Formula  Space group  Functional  Result
Cs3Nd2TbTe6  C2/m, No. 12  r²SCAN+rVV10  electron effective mass along [010] 0.41 m0; effective mass of electrons along the crystallographic a axis 0.42 m0; effective mass of electrons along the ab-plane normal 0.63 m0
MgTeF6  R-3  r²SCAN  ab-plane effective electron mass 1.5 m0; electron m* (∥ c) 1.4 m0